Relaxed structures from a DFT study of the reaction Si-O + HBr → Si-Br + H-O of one molecule with one Si-O bond in amorphous SiO2 with one OH group to six Si (modelled as Si36O75H6)

They can include metastable forms, forms that only their symmetry keeps from distorting, and reference structures, such as a clean host or a free molecule. Many lattices were held, and may come from another functional. Learned potentials proposed many of the starting structures, and made any amorphous part.

A cell of the film after the reaction (1 Br, 7 H, 75 O and 36 Si atoms), relaxed in r2SCAN+rVV10:
119
Lattice="11.7475 0.0264 -0.0917 0.0264 11.8436 -0.0586 -0.0916 -0.0584 12.0127" pbc="T T T"
Si 2.858 6.473 0.12
Si 5.745 10.613 0.099
O 9.184 10.794 0.195
Si 9.926 7.473 0.338
O 1.98 7.803 0.419
O 9.566 5.913 0.494
O 0.539 9.969 0.544
Si 9.529 0.472 0.642
O 4.364 6.772 0.647
O 2.181 5.151 0.718
O 11.15 0.505 0.827
Si 10.062 4.396 0.804
O 5.056 9.375 0.867
O 6.237 11.781 1.094
Si 2.702 1.601 1.159
O 1.979 0.174 1.387
Si 0.559 11.312 1.444
O 11.503 4.438 1.521
Si 4.834 7.974 1.633
O 8.965 3.643 1.742
O 4.166 1.543 1.837
O 1.805 2.775 1.802
Si 1.351 4.318 1.807
O 10.259 8.134 1.766
O 8.939 1.009 2.061
Si 5.644 1.03 2.215
O 6.677 2.276 2.253
O 6.197 7.588 2.424
Si 8.27 2.408 2.556
O 3.589 8.151 2.652
O 7.498 9.855 3.027
O 0.316 10.949 3.002
O 1.727 4.998 3.217
H 6.974 10.643 3.236
Si 10.099 7.848 3.341
Si 7.135 8.365 3.513
O 5.631 0.193 3.616
O 10.946 6.516 3.712
O 8.541 7.587 3.693
Si 3.206 8.75 4.084
O 10.716 9.094 4.15
O 8.446 2.621 4.165
O 1.622 8.97 4.212
Si 0.318 9.95 4.271
O 4.055 10.095 4.295
O 2.098 2.829 4.691
Si 1.78 4.415 4.712
O 4.806 2.688 4.803
O 6.811 4.539 4.784
Si 4.739 11.473 4.771
H 5.323 3.507 4.898
O 6.347 8.344 4.926
O 9.444 4.871 5.034
Si 10.82 5.674 5.085
O 3.458 0.588 5.17
Si 8.227 3.843 5.213
O 3.766 7.663 5.19
H 6.532 5.344 5.256
Si 3.407 2.187 5.404
O 0.303 4.612 5.372
H 3.157 6.083 5.395
O 2.95 5.138 5.545
O 0.335 10.755 5.667
Si 5.206 7.864 5.952
O 5.74 11.209 6.011
O 10.813 6.743 6.293
O 5.718 6.431 6.52
Br 9.073 11.498 6.622
H 0.007 3.271 6.813
O 8.195 3.486 6.803
O 3.134 2.455 6.98
O 4.937 8.973 7.081
Si 0.333 10.69 7.273
O 11.22 2.846 7.39
Si 5.822 10.321 7.372
O 5.092 4.082 7.542
Si 10.106 6.85 7.74
O 9.015 8.055 7.69
O 1.644 9.848 7.725
O 0.328 0.313 7.945
Si 5.693 5.541 7.892
O 7.226 9.757 7.85
O 10.873 9.769 7.872
Si 8.862 9.68 8.023
Si 3.677 3.501 8.063
Si 8.396 4.288 8.208
O 9.605 5.37 8.159
O 2.685 4.769 8.332
O 2.408 7.438 8.33
H 11.216 8.965 8.355
O 7.145 5.288 8.487
O 5.18 11.232 8.54
Si -0.001 1.762 8.573
O 11.281 7.313 8.766
O 4.734 6.307 8.932
Si 2.169 8.919 8.93
Si 3.114 6.165 9.024
O 1.292 2.301 9.386
O 8.516 3.226 9.421
O 2.826 0.226 9.52
O 3.869 2.692 9.453
O 3.545 9.489 9.539
O 10.58 1.627 9.581
O 9.039 9.946 9.643
H 11.161 7.265 9.735
Si 4.053 11.016 9.664
Si 2.668 1.758 10.018
O 1.124 8.984 10.174
Si 9.519 2.463 10.445
O 2.726 6.166 10.562
Si 8.413 9.745 11.118
O 6.827 10.018 11.15
O 4.567 11.264 11.162
O 10.179 3.597 11.395
O 8.864 1.381 11.469
O 11.182 7.652 11.451
O 2.716 1.864 11.607
O 8.645 8.208 11.611
Si 0.747 8.6 11.694

A cell of the film after the reaction (1 Br, 7 H, 75 O and 36 Si atoms), relaxed in r2SCAN+rVV10:
119
Lattice="12.1212 -0.1404 -0.359 -0.1419 11.7578 -0.3131 -0.3611 -0.3112 11.8695" pbc="T T T"
O 9.359 9.629 -0.212
O 0.47 0.111 0.129
O 8.024 0.729 0.067
O 10.506 1.534 0.145
Si 7.59 4.388 0.113
Si 2.002 0.602 0.261
O 8.026 5.907 0.464
Si 2.215 3.692 0.647
O 8.634 3.281 0.65
O 6.133 4.136 0.71
Si 9.053 1.723 0.817
O 1.887 2.127 0.773
O 2.598 11.363 1
O 3.648 7.169 1.147
O 3.655 3.899 1.294
Si 9.757 9.308 1.315
O 1.194 4.673 1.443
O 11.369 9.334 1.42
O 9.331 7.809 1.728
Si 8.058 6.825 1.818
Si 5.105 4.074 1.914
O 6.779 7.833 2.006
O 0.392 7.1 2.241
O 9.073 10.405 2.278
O 9.124 1.305 2.373
Si 2.156 10.932 2.51
O 1.668 9.385 2.643
O 5.07 5.476 2.717
Si 1.096 5.716 2.682
Si 3.983 6.684 2.654
Si 0.232 8.634 2.739
O 5.524 2.809 2.807
O 8.189 5.75 3.021
O 5.815 10.17 3.068
O 1.073 0.159 3.191
O 2.581 6.107 3.271
Si 6.11 8.589 3.285
Si 9.353 0.057 3.392
O 4.656 7.876 3.518
O 3.381 11.102 3.527
O 0.238 5.036 3.865
H 7.929 5.945 3.929
O 11.704 8.513 3.863
O 10.847 0.109 4.02
O 3.339 2.239 4.11
Si 4.881 11.046 4.085
Si 4.963 2.287 4.222
O 0.231 2.427 4.211
Si 0.226 0.822 4.379
H 7.454 0.524 4.525
O 5.619 0.815 4.459
O 7.124 8.466 4.543
O 8.332 0.121 4.633
H 2.866 2.061 4.936
Si 0.054 3.856 4.94
H 3.12 5.44 4.955
O 5.414 3.358 5.342
O 10.715 3.774 5.293
Si 11.183 8.603 5.382
O 9.579 8.903 5.483
O 4.848 10.403 5.562
O 3.748 5.472 5.691
O 0.967 0.422 5.77
Si 8.036 8.55 5.869
O 1.189 4.045 6.078
O 11.524 7.199 6.117
H 5.663 10.304 6.078
Si 4.476 4.201 6.367
O 7.947 7.067 6.511
O -0.085 9.887 6.492
Si 0.473 11.359 6.811
O 3.388 3.079 6.926
Si 10.374 3.987 6.867
O 7.368 9.615 6.939
O 8.938 4.694 7.063
Si 1.914 3.567 7.441
O 11.542 4.947 7.491
O 11.556 0.231 7.558
O 5.355 4.86 7.561
H 5.388 5.823 7.625
Si 11.425 6.556 7.602
O 10.463 2.601 7.683
Si 8.55 6.15 7.704
O 1.808 11.344 7.729
Br 6.592 2.14 7.852
Si 11.676 1.69 8.24
O 1.001 2.447 8.174
O 9.945 6.836 8.19
O 2.276 4.7 8.546
Si 7.278 9.696 8.579
O 7.497 6.088 8.901
O 0.419 7.277 8.952
O 5.965 8.897 9.132
O 8.646 9.013 9.11
O 3.687 10.154 9.098
Si 2.223 10.813 9.196
O 7.116 11.219 9.152
H 7.296 5.255 9.365
O 1.121 9.719 9.615
O 11.544 1.506 9.836
Si 5.779 2.835 9.767
O 4.328 3.536 9.851
O 10.036 10.996 9.893
Si 3.011 4.492 9.976
Si 4.783 9.491 10.088
Si 0.491 8.35 10.16
Si 9.741 9.436 10.226
O 11.094 8.538 10.271
O 6.946 3.846 10.377
O 5.716 1.438 10.595
O 3.402 5.943 10.559
O 2.362 0.202 10.671
Si 6.56 0.069 10.823
Si 11.006 0.423 10.918
O 1.922 3.8 10.96
O 4.084 8.392 11.025
O 5.419 10.658 11.031
O 1.5 7.726 11.277
Si 3.049 7.235 11.467

A cell of the film with the gas or its products, at a minimum along the reaction's path (1 Br, 7 H, 75 O and 36 Si atoms), relaxed in r2SCAN+rVV10:
119
Lattice="11.7475 0.0264 -0.0917 0.0264 11.8436 -0.0586 -0.0916 -0.0584 12.0127" pbc="T T T"
Si 2.821 6.489 0.101
Si 9.971 7.391 0.198
Si 5.508 10.469 0.151
O 9.596 5.827 0.3
O 9.138 10.672 0.254
O 1.925 7.813 0.37
O 0.487 9.98 0.452
Si 9.46 0.378 0.594
O 2.085 5.178 0.645
O 11.07 0.472 0.807
Si 9.975 4.325 0.79
O 4.273 6.727 0.773
O 5.837 11.807 0.997
O 4.87 9.34 1.093
O 1.936 0.218 1.17
Si 2.703 1.638 1.175
Si 0.55 11.32 1.342
O 11.412 4.418 1.506
O 10.378 7.984 1.633
O 1.687 2.778 1.661
O 8.836 3.661 1.745
Si 1.268 4.328 1.74
Si 4.745 7.892 1.783
O 8.821 0.989 1.952
O 3.987 1.564 2.154
O 6.566 2.226 2.197
Si 5.498 1.011 2.26
O 6.184 7.499 2.411
Si 8.161 2.371 2.495
O 3.575 8.024 2.893
O 7.433 9.825 2.925
O 0.44 10.939 2.911
O 1.678 4.974 3.148
Si 10.151 7.788 3.21
H 6.905 10.586 3.216
Si 7.157 8.317 3.425
O 8.58 7.569 3.538
O 5.629 0.172 3.659
O 10.965 6.469 3.652
O 10.741 9.077 3.957
O 8.377 2.513 4.1
Si 0.305 9.975 4.198
Si 3.212 8.773 4.265
O 1.63 9.026 4.361
O 4.04 10.144 4.384
O 2.18 2.894 4.67
Si 1.875 4.486 4.664
O 7.009 4.606 4.727
H 5.296 3.586 4.949
O 9.703 4.589 4.934
O 6.41 8.297 4.862
Si 4.732 11.523 4.851
O 4.895 2.705 4.972
Si 10.884 5.662 5.046
Si 8.341 3.76 5.135
O 3.493 0.664 5.316
O 3.2 5.147 5.309
H 6.737 5.377 5.253
H 3.275 6.111 5.435
O 3.823 7.777 5.435
Si 3.433 2.274 5.492
O 0.526 4.885 5.473
O 0.077 10.847 5.533
Si 5.368 7.834 5.987
O 5.726 11.266 6.099
O 10.568 6.777 6.176
O 5.863 6.377 6.507
O 8.282 3.371 6.721
O 3.099 2.669 7.045
Si -0.031 10.555 7.118
O 5.398 8.884 7.193
O 7.739 10.054 7.306
Si 6.158 10.309 7.327
O 0.088 2.539 7.531
O 1.075 9.437 7.478
O 10.281 10.021 7.478
H 11.673 3.495 7.634
O 5.14 4.131 7.632
Si 10.175 6.724 7.74
Si 5.863 5.543 7.917
O 0.265 0.037 7.996
Si 3.608 3.819 8.031
O 9.777 5.165 8.033
O 8.969 7.791 8.031
Si 8.514 4.149 8.129
O 2.816 5.266 8.078
Si 8.959 9.423 8.152
O 7.318 5.197 8.449
O 2.872 7.847 8.427
O 11.477 7.146 8.588
Si 0.22 1.457 8.728
Si 2.054 9.197 8.721
O 3.1 10.422 8.742
O 5.723 10.902 8.753
O 5.014 6.404 8.987
Si 3.39 6.473 9.03
H 1.272 4.952 9.132
O 8.619 3.059 9.316
O 4.075 0.91 9.47
Si 4.31 11.172 9.482
O 10.709 1.518 9.648
O 3.472 3.365 9.572
H 11.356 7.224 9.553
O 1.534 1.536 9.661
O 8.805 9.864 9.707
Si 3.015 1.925 10.125
Br 0.344 4.478 10.124
O 1.279 9.096 10.139
Si 9.529 2.281 10.41
O 2.912 6.279 10.532
O 4.314 10.712 11.026
Si 8.289 9.634 11.225
O 8.792 1.157 11.324
O 11.165 7.714 11.256
O 6.713 9.872 11.381
O 10.05 3.363 11.486
O 8.591 8.094 11.624
Si 0.746 8.637 11.586
O 3.152 1.926 11.717

A cell of the film with the gas or its products, at a minimum along the reaction's path (1 Br, 7 H, 75 O and 36 Si atoms), relaxed in r2SCAN+rVV10:
119
Lattice="11.7475 0.0264 -0.0917 0.0264 11.8436 -0.0586 -0.0916 -0.0584 12.0127" pbc="T T T"
Si 5.6 10.41 0.147
Si 3.034 6.36 0.207
O 9.113 10.738 0.164
O 2.156 7.685 0.284
Si 9.934 7.436 0.411
Si 9.549 0.395 0.585
O 9.526 5.89 0.592
O 11.175 0.353 0.725
O 2.358 5.029 0.723
O 0.7 9.826 0.688
Si 10.046 4.374 0.784
O 4.493 6.667 0.827
O 6.053 11.738 0.946
Si 2.752 1.581 1.116
O 4.984 9.296 1.14
O 2.02 0.155 1.28
O 11.552 4.412 1.352
Si 0.627 11.259 1.42
O 1.804 2.717 1.753
O 9.034 3.578 1.775
Si 1.368 4.264 1.753
O 10.095 8.148 1.845
O 4.172 1.56 1.882
Si 4.874 7.861 1.86
O 9.002 0.94 2.019
Si 5.655 0.993 2.145
O 6.74 2.189 2.139
Si 8.316 2.328 2.535
O 6.296 7.507 2.538
O 3.632 7.884 2.91
O 7.563 9.836 2.961
O 0.396 11.005 2.998
O 1.627 5 3.154
H 7.048 10.63 3.179
Si 10.107 7.868 3.422
O 5.727 0.169 3.561
Si 7.207 8.387 3.566
O 10.957 6.537 3.77
O 8.58 7.618 3.907
O 10.774 9.135 4.147
O 4.101 10.108 4.102
O 8.437 2.522 4.151
Si 3.24 8.763 4.209
O 1.666 9.048 4.31
Si 0.348 10.028 4.281
O 7.009 4.6 4.635
Si 4.704 11.496 4.633
O 4.807 2.695 4.672
O 2.105 2.97 4.707
Si 1.86 4.569 4.682
O 3.389 0.616 4.823
H 5.264 3.534 4.835
O 6.344 8.501 4.922
O 9.698 4.619 5.017
H 6.72 5.396 5.11
Si 8.325 3.794 5.167
Si 10.863 5.704 5.159
Si 3.399 2.172 5.252
O 3.189 5.26 5.274
H 3.258 6.22 5.421
O 0.529 4.935 5.535
O 3.807 7.921 5.509
O 0.244 10.908 5.622
O 5.485 11.292 6.031
Si 5.364 7.93 6.05
O 10.561 6.769 6.329
O 5.83 6.415 6.406
O 8.141 3.511 6.769
O 3.241 2.203 6.871
H 0.311 3.442 7.054
Si -0.023 10.702 7.205
O 11.433 2.826 7.321
O 5.071 3.99 7.278
O 5.487 8.932 7.292
Si 6.012 10.475 7.33
O 10.217 10.239 7.416
O 7.619 10.473 7.365
Si 5.567 5.467 7.713
O 8.691 8.062 7.671
O 1.035 9.577 7.684
Si 9.858 6.915 7.783
Si 3.709 3.357 7.875
O 0.241 0.25 8
O 2.622 4.562 8.002
Si 8.851 9.653 8.035
Si 8.245 4.277 8.209
O 9.403 5.409 8.194
O 2.117 7.291 8.407
O 6.925 5.192 8.518
Si 0.043 1.74 8.575
O 4.424 6.202 8.57
O 5.392 11.111 8.681
Si 1.867 8.834 8.828
Si 2.765 5.905 8.926
O 10.844 7.545 8.882
O 3.328 9.508 8.993
O 3.008 0.232 9.443
O 1.346 2.164 9.428
O 3.911 2.723 9.352
O 8.396 3.171 9.385
H 11.393 6.911 9.387
O 10.558 1.715 9.516
Si 4.042 10.841 9.538
O 8.791 9.908 9.636
Si 2.784 1.728 9.983
Br 0.77 5.184 10.068
O 1.125 8.975 10.256
Si 9.452 2.458 10.398
H 4.387 6.24 10.468
O 3.439 6.037 10.616
O 4.346 10.725 11.114
Si 8.328 9.636 11.154
O 10.035 3.622 11.348
O 6.727 9.762 11.294
O 8.891 1.317 11.419
O 2.91 1.844 11.574
O 8.699 8.122 11.575
O 11.265 7.569 11.695
Si 0.807 8.498 11.751

A cell of the film after the reaction (1 Br, 7 H, 75 O and 36 Si atoms), relaxed in r2SCAN+rVV10:
119
Lattice="11.7475 0.0264 -0.0917 0.0264 11.8436 -0.0586 -0.0916 -0.0584 12.0127" pbc="T T T"
Si 5.595 10.419 0.138
Si 3.021 6.362 0.206
O 9.109 10.741 0.166
O 2.131 7.678 0.29
Si 9.929 7.443 0.417
Si 9.546 0.398 0.589
O 9.524 5.897 0.607
O 11.171 0.358 0.731
O 2.356 5.024 0.719
O 0.691 9.832 0.674
Si 10.042 4.379 0.792
O 4.482 6.676 0.82
O 6.047 11.746 0.94
Si 2.749 1.575 1.117
O 4.983 9.302 1.13
O 2.018 0.15 1.287
O 11.55 4.414 1.353
Si 0.621 11.256 1.419
O 1.796 2.712 1.745
O 9.034 3.58 1.784
Si 1.366 4.26 1.752
O 10.125 8.157 1.846
O 4.166 1.562 1.888
Si 4.87 7.868 1.853
O 8.996 0.94 2.025
Si 5.652 0.997 2.143
O 6.735 2.194 2.134
Si 8.311 2.328 2.537
O 6.292 7.512 2.529
O 3.63 7.896 2.905
O 7.566 9.835 2.957
O 0.388 10.993 2.996
O 1.631 4.994 3.153
H 7.049 10.629 3.169
Si 10.115 7.866 3.421
O 5.731 0.171 3.556
Si 7.209 8.385 3.557
O 10.957 6.528 3.764
O 8.583 7.613 3.886
O 4.115 10.106 4.113
O 8.424 2.515 4.155
Si 3.245 8.766 4.211
O 10.78 9.125 4.162
O 1.673 9.056 4.319
Si 0.348 10.027 4.287
O 7.01 4.602 4.641
Si 4.716 11.499 4.635
O 4.814 2.694 4.677
O 2.11 2.966 4.704
Si 1.862 4.564 4.682
O 3.397 0.614 4.828
H 5.268 3.534 4.835
O 6.355 8.49 4.918
O 9.703 4.604 5.01
H 6.721 5.396 5.122
Si 8.324 3.79 5.169
Si 10.863 5.695 5.152
Si 3.404 2.171 5.253
O 3.192 5.254 5.274
H 3.263 6.214 5.421
O 0.532 4.936 5.534
O 3.814 7.914 5.504
O 0.242 10.914 5.622
Si 5.37 7.928 6.046
O 5.506 11.302 6.029
O 10.55 6.76 6.319
O 5.834 6.414 6.41
O 8.144 3.509 6.771
O 3.243 2.203 6.872
H 0.312 3.486 7.13
Si -0.024 10.7 7.206
O 11.451 2.814 7.314
O 5.072 3.99 7.282
O 5.491 8.936 7.283
Si 6.019 10.478 7.329
O 10.22 10.224 7.413
O 7.626 10.472 7.377
Si 5.568 5.466 7.717
O 8.687 8.055 7.672
O 1.041 9.58 7.678
Si 9.857 6.91 7.777
Si 3.711 3.355 7.878
O 0.227 0.245 8.01
O 2.622 4.56 8.004
Si 8.856 9.644 8.04
Si 8.246 4.275 8.211
O 9.407 5.404 8.196
O 2.118 7.289 8.396
O 6.928 5.191 8.52
Si 0.043 1.738 8.582
O 4.425 6.201 8.574
O 5.394 11.111 8.678
Si 1.872 8.832 8.82
Si 2.764 5.905 8.924
O 10.851 7.546 8.865
O 3.333 9.504 8.986
O 3.007 0.23 9.428
O 1.346 2.161 9.434
O 3.911 2.721 9.355
O 8.395 3.168 9.386
H 11.4 6.915 9.374
O 10.561 1.72 9.529
Si 4.042 10.84 9.529
O 8.804 9.891 9.643
Si 2.785 1.722 9.982
Br 0.764 5.186 10.063
O 1.133 8.97 10.249
Si 9.45 2.463 10.405
H 4.376 6.254 10.468
O 3.428 6.048 10.613
O 4.338 10.731 11.107
Si 8.323 9.638 11.159
O 6.722 9.779 11.28
O 8.888 1.323 11.425
O 10.023 3.632 11.353
O 2.913 1.828 11.573
O 8.672 8.125 11.605
O 11.243 7.583 11.669
Si 0.795 8.5 11.741

A cell of the film after the gas was taken out (6 H, 75 O and 36 Si atoms), relaxed in r2SCAN+rVV10:
117
Lattice="11.7475 0.0264 -0.0917 0.0264 11.8436 -0.0586 -0.0916 -0.0584 12.0127" pbc="T T T"
Si 2.704 6.49 0.019
Si 5.501 10.447 0.109
Si 9.992 7.427 0.238
O 9.619 5.864 0.323
O 9.143 10.753 0.277
O 1.897 7.856 0.365
O 0.447 10.029 0.406
O 1.867 5.187 0.456
Si 9.488 0.45 0.625
Si 9.989 4.339 0.732
O 4.154 6.651 0.731
O 11.102 0.541 0.802
O 4.862 9.25 0.964
O 5.795 11.759 1.007
O 1.964 0.193 1.195
Si 2.754 1.602 1.169
Si 0.547 11.343 1.33
O 1.712 2.766 1.522
O 11.377 4.345 1.55
O 8.814 3.64 1.619
Si 1.241 4.297 1.644
Si 4.685 7.833 1.71
O 10.458 7.983 1.671
O 8.861 1.011 2.008
O 3.998 1.548 2.201
O 6.574 2.202 2.168
Si 5.512 0.984 2.26
O 6.115 7.42 2.359
Si 8.162 2.402 2.475
O 3.53 8.05 2.827
O 7.348 9.738 2.891
O 0.385 10.926 2.882
O 1.788 4.93 3.011
Si 10.151 7.782 3.239
H 6.849 10.512 3.197
Si 7.105 8.22 3.379
O 8.566 7.529 3.467
O 5.689 0.149 3.654
O 10.979 6.49 3.728
O 10.71 9.079 4.009
O 8.372 2.621 4.071
Si 3.197 8.78 4.218
Si 0.273 9.995 4.195
O 1.623 9.079 4.353
O 4.081 10.117 4.352
O 2.315 2.825 4.537
Si 1.962 4.41 4.527
O 7.023 4.712 4.701
O 6.393 8.145 4.835
Si 4.814 11.467 4.846
H 5.307 3.6 4.909
O 4.995 2.691 5.029
O 9.712 4.63 5.012
Si 8.321 3.839 5.144
Si 10.974 5.607 5.079
O 3.256 5.104 5.198
O 0.585 4.733 5.304
H 6.666 5.393 5.299
H 3.281 6.066 5.35
O 3.607 0.624 5.354
O 3.776 7.751 5.373
Si 3.511 2.238 5.47
O 0.049 10.922 5.494
Si 5.309 7.758 5.955
O 5.854 11.151 6.042
O 10.841 6.634 6.322
O 5.717 6.287 6.509
O 8.21 3.449 6.732
O 3.063 2.636 6.986
Si 11.69 10.817 7.007
O 5.362 8.822 7.15
Si 6.196 10.202 7.309
O 7.753 9.833 7.37
O 0.958 9.616 7.539
O 10.238 10.363 7.537
O 0.299 0.377 7.78
O 5.037 4.068 7.788
Si 10.394 6.617 7.87
O 0.409 2.979 8.037
Si 3.455 3.78 8.035
O 2.702 5.23 7.988
Si 5.722 5.514 7.96
O 9.39 7.874 8.134
Si 8.419 4.199 8.164
O 9.727 5.156 8.169
Si 9.082 9.472 8.209
O 2.699 7.834 8.29
H 0.174 3.825 8.438
O 7.219 5.257 8.454
Si 2.002 9.223 8.686
O 3.126 10.373 8.696
O 5.73 10.885 8.688
Si 0.258 1.581 8.842
Si 3.198 6.458 8.93
O -0.031 6.679 8.886
O 4.838 6.42 8.964
O 8.496 3.087 9.343
O 4.016 0.896 9.379
Si 4.32 11.163 9.418
O 10.62 1.564 9.572
O 3.197 3.313 9.562
H 11.542 6.938 9.726
O 8.874 9.899 9.759
O 1.449 1.357 9.924
O 1.265 9.123 10.122
Si 2.972 1.841 10.161
Si 9.501 2.365 10.395
O 2.713 6.323 10.442
O 4.334 10.735 10.971
O 10.148 3.504 11.347
O 11.157 7.732 11.254
Si 8.318 9.685 11.262
O 8.818 1.285 11.396
O 6.738 9.916 11.352
Si 0.726 8.677 11.568
O 3.299 1.825 11.73
O 8.606 8.157 11.715

A cell of the film with the gas or its products, at a minimum along the reaction's path (1 Br, 7 H, 75 O and 36 Si atoms), relaxed in r2SCAN+rVV10:
119
Lattice="11.6697 0.0801 -0.1627 0.0801 11.7104 -0.3259 -0.1618 -0.3244 12.2447" pbc="T T T"
O 9.53 11.669 -0.342
O 1.956 2.815 -0.071
O 8.011 6.842 -0.149
Si 1.943 4.406 0.172
O 1.643 8.545 0.211
Si 1.667 1.27 0.278
O 0.095 1.032 0.39
Si 5.296 2.557 0.4
O 6.897 2.639 0.434
O 9.55 2.535 0.496
O 4.827 1.035 0.755
Si 10.268 1.097 0.809
Si 8.286 7.025 1.426
O 4.608 3.534 1.478
O 2.374 0.822 1.668
O 2.228 4.71 1.731
O 9.697 6.286 1.795
Si 1.305 8.604 1.8
O 4.268 10.622 1.859
Si 3.926 0.484 2.008
O 8.455 8.55 1.997
O 0.35 9.886 2.055
O 7.005 6.379 2.198
O 0.553 7.205 2.167
O 10.304 0.849 2.402
Si 3.681 4.481 2.409
O 4.405 5.895 2.563
O 5.279 8.348 2.684
O 2.657 8.717 2.692
Si 10.919 6.749 2.782
H 0.449 10.457 2.83
Si 4.095 9.415 2.929
Si 5.656 6.8 2.983
Br 7.398 2.736 3.161
O 4.293 1.222 3.376
Si 8.993 8.795 3.521
O 11.304 5.48 3.693
O 10.379 7.974 3.707
O 3.438 3.736 3.81
Si 10.693 1.321 3.892
O 10.992 2.906 3.936
O 9.174 10.34 3.896
O 4.216 9.993 4.446
O 0.391 0.436 4.489
Si 3.839 2.318 4.458
H 7.378 2.345 4.529
Si 10.729 4.327 4.647
O 5.879 6.592 4.579
O 7.947 8.175 4.57
O 9.548 0.997 4.994
O 9.151 4.54 5.007
Si 8.689 11.421 5.005
O 7.065 0.111 5.135
O 2.567 1.777 5.278
O 5.117 2.52 5.397
Si 6.961 7.354 5.513
Si 1.442 0.712 5.705
H 6.351 -0.055 5.768
O 2.226 11.021 5.799
Si 3.75 10.466 5.92
O 11.498 4.394 6.076
Si 8.306 4.767 6.375
O 7.728 6.264 6.415
O 6.264 8.411 6.49
O 8.935 10.896 6.523
O 7.119 3.697 6.565
Si 5.56 3.305 6.717
O 4.624 -0.019 6.792
O 4.614 4.612 6.842
O 0.651 1.369 6.935
O 3.894 9.27 7.001
O 9.342 4.636 7.62
Si 10.966 4.585 7.593
Si 5.139 8.432 7.641
O 11.178 10.284 7.723
Si 9.841 11.188 7.827
O 5.373 2.261 7.941
O 2.392 5.732 7.896
O 1.108 8.102 7.918
Si 3.99 5.508 8.03
O 4.661 6.959 8.042
Si 4.775 0.792 8.223
O 10.141 1.058 8.153
Si -0.074 1.669 8.338
O 11.51 5.938 8.25
O 11.456 3.327 8.474
Si 1.248 6.633 8.595
Si 0.696 9.467 8.692
O 1.981 10.445 8.755
O 5.814 9.09 8.938
O 3.341 0.896 8.967
H 8.136 5.871 9.085
O 5.792 -0.013 9.168
O 9.11 10.852 9.217
O 4.293 4.648 9.346
O 0.794 1.083 9.55
O 7.294 5.879 9.558
Si 2.123 0.181 9.748
Si 5.818 10.413 9.849
O 1.509 6.865 10.18
O 0.245 9.134 10.218
Si 8.45 11.453 10.563
O 8.082 1.342 10.661
O 4.461 10.32 10.703
O 7.107 10.589 10.807
Si 4.404 4.331 10.901
Si 7.249 5.39 11.096
Si 0.604 7.841 11.145
O 4.651 2.731 11.17
O 8.12 4.008 11.243
H 11.514 4.272 11.16
O 2.223 0.087 11.356
O 10.857 7.258 11.398
H 4.334 10.977 11.401
O 5.689 5.13 11.493
O 3.006 4.749 11.592
Si 8.088 2.498 11.808
H 10.942 6.4 11.846
O 0.322 4.67 12.014

A cell of the film after the reaction (1 Br, 7 H, 75 O and 36 Si atoms), relaxed in r2SCAN+rVV10:
119
Lattice="11.6697 0.0801 -0.1627 0.0801 11.7104 -0.3259 -0.1618 -0.3244 12.2447" pbc="T T T"
Si 2.041 4.394 -0.134
O 9.498 0.069 -0.013
O 2.082 2.791 -0.007
O 7.881 6.978 -0.016
O 1.489 8.694 0.15
Si 1.728 1.248 0.275
O 0.157 1.075 0.476
Si 5.425 2.593 0.478
O 9.646 2.605 0.668
O 7.012 2.695 0.731
O 4.95 1.064 0.819
Si 10.332 1.135 0.892
O 2.348 5.021 1.32
O 4.619 3.617 1.416
O 2.47 0.713 1.603
Si 8.164 6.986 1.567
Si 1.164 8.582 1.732
O 9.586 6.229 1.83
O 4.357 10.575 1.861
Si 4.01 0.434 2.011
O 0.49 7.115 2.02
O 0.156 9.806 2.067
O 8.348 8.462 2.234
Si 3.541 4.473 2.27
O 6.894 6.257 2.294
O 10.304 0.799 2.468
O 5.118 8.194 2.571
O 2.542 8.731 2.571
Si 10.903 6.637 2.708
H 11.636 10.161 2.811
O 4.312 5.715 2.905
Si 4.014 9.334 2.851
Si 5.55 6.722 3.085
O 4.271 1.232 3.389
O 2.85 3.495 3.35
O 11.274 5.298 3.538
O 10.502 7.885 3.68
Si 9.066 8.64 3.69
Si 10.376 1.206 4.028
O 9.208 10.181 4.081
Si 3.185 2.152 4.175
O 10.861 2.747 4.159
O 1.898 1.225 4.402
O 4.099 9.838 4.39
Br 6.376 3.235 4.459
Si 10.735 4.277 4.661
O 5.826 6.777 4.669
O 6.885 11.152 4.745
O 11.401 0.185 4.812
O 8.959 1.002 4.779
O 8.229 7.856 4.806
Si 8.459 11.293 5.005
O 9.197 4.569 5.12
H 6.178 11.419 5.349
Si 1.184 0.439 5.609
O 3.674 2.557 5.645
Si 7.008 7.273 5.641
O 2.081 10.811 5.729
Si 3.632 10.305 5.858
Si 5.047 3.182 6.226
O -0.028 4.433 6.157
O 7.51 6.032 6.532
O 4.746 4.708 6.638
Si 8.46 4.745 6.566
O 6.462 8.461 6.574
O 8.847 11.06 6.57
O 4.446 -0.124 6.682
O 1.036 1.44 6.876
O 3.938 9.123 6.932
O 7.634 3.444 7.072
O 5.354 2.19 7.477
Si 11.214 4.738 7.539
Si 5.252 8.448 7.639
O 11.216 10.355 7.573
O 9.623 4.972 7.678
Si 9.945 11.363 7.709
O 10.354 1.193 7.821
O 1.257 8.192 7.814
O 2.691 5.84 7.937
Si 4.753 0.79 8.013
H 7.773 3.141 7.978
Si 4.274 5.499 7.96
O 4.976 6.93 8.079
Si 0.148 1.766 8.185
O 0.177 5.925 8.411
O -0.003 3.338 8.52
Si 1.535 6.769 8.562
Si 0.742 9.545 8.557
O 2.026 10.53 8.654
O 5.896 0.078 8.899
O 3.43 0.966 8.939
O 5.774 9.208 8.944
O 4.664 4.472 9.14
O 9.362 11.232 9.2
H 8.416 6.107 9.339
O 0.868 1.166 9.485
Si 2.189 0.243 9.694
O 7.524 5.925 9.662
Si 5.913 10.61 9.707
O 1.745 7.086 10.14
O 0.23 9.196 10.062
O 4.598 10.694 10.62
O 7.245 10.753 10.606
H 0.14 4.178 10.729
Si 4.593 4.218 10.719
O 8.128 1.556 10.792
Si 8.491 -0.045 10.859
Si 0.63 7.928 11.009
O 3.075 4.547 11.136
O 10.942 7.163 11.11
O 4.945 2.677 11.169
Si 7.292 5.485 11.194
O 2.204 0.091 11.295
O 5.708 5.174 11.411
H 4.6 11.322 11.359
O 8.161 4.134 11.509
H 11.102 6.269 11.46
O 0.428 4.562 11.572
Si 8.16 2.616 12.04
